[r2SCAN+rVV10] stannite-type Cu2HgSiTe4: shear modulus G = 24 GPa, Young's modulus (Y) = 63 GPa
[r2SCAN+rVV10] FeAlSb [P4mm]: largest atomic magnetic moment = 2.31 μB, μ0M = 0.00 T, modulus of the electron spin polarization P(EF) = 0.00 %, magnetic energy difference ΔE = E_other − EFM (lowest-energy other order) = -45 meV per magnetic atom